Calculated properties

Compound, Case, Functional, Remark, "log10 of the net rate per site in s⁻¹ at 150 °C, for this reaction in the absence of competing ones", "log10 of the net rate per site in s⁻¹ at 250 °C, for this reaction in the absence of competing ones", "log10 of the net rate per site in s⁻¹ at 350 °C, for this reaction in the absence of competing ones"
"methylated amorphous SiO2 (a model of SiOCH), with 2.8 Si-CH3 and 1.4 OH per nm²", "reaction Ru(dmbd)(CO)3 → Ru(dmbd)(CO)2* + CO (Ru(dmbd)(CO)3 = tricarbonyl(2,3-dimethylbutadiene)ruthenium) at a full inhibitor layer of (dimethylamino)trimethylsilane (bound by SiMe3(NMe2) + H* → SiC3H9* + C2H7N; 0.7 per nm²), 1.45 nm² cell, gas at 10 Pa", transition-state theory on optB88-vdW//r2SCAN+rVV10, "not checked against measurements; a product has no bond to the surface, and might desorb; from a constrained structure, not a true saddle; one patch of a glass that a learned potential made; the slab may have a lower form; with estimated vibrations", -14.8, -12.3, -10.5